Computed values

r2SCAN gives an O atom (bonded to 3 In and 1 Zn; 2.64 Å from the defect) at an O vacancy (charge 0; the missing O was bonded to 1 In, 1 Ga and 1 Zn; nearest metals Ga at 1.5 Å, Zn at 1.7 Å, In at 2.1 Å, Ga at 2.8 Å and Ga at 3.3 Å) in InGaZnO₄ in a low-density amorphous state at 5.53 g/cm³ (remark: such values missed their lab check; a learned potential made the glass) an oxygen-17 quadrupolar coupling C_Q of 3.58 MHz and an electric field gradient asymmetry parameter of 0.64.
r2SCAN+rVV10 predicts that the reaction [C2F3O2]* + HfCl4 → Cl* + [C2F3O2]HfCl3 at a full inhibitor layer of CF3COOH (bound by CF3COOH + OH* → C2O2F3* + H2O; 3.4 per nm²), less one molecule per cell, on amorphous SiO₂ with 4.1 OH per 100 Å² of surface (1.45 nm² of surface per supercell) (remark: not checked against measurements; one patch of a glass that a learned potential made; the slab has a lower form) has a transition-state level, with the zero of energy at the separated reactants of 0.40 eV, an activation barrier from the adsorbed state of 1.36 eV, a reaction energy with the products still adsorbed, referenced to the separated reactants of -0.32 eV and an overall reaction energy, separated reactants to separated products of 0.27 eV.